| compound | space group | method | calculated bandgap energy [eV] |
|---|---|---|---|
| Al4Rh2O9 | P63/mmc | HSE06 | 4.02 |